DFT results

La2LuScO6 (P-6m2); r2SCAN+D3(BJ)-ATM; hole effective mass m_h* harmonically averaged over directions: 1.679 m0
Mg2BeHgZn2Te6 (C2), +4.5% shear strain between [100] and [010]; r2SCAN; static ε_r: 11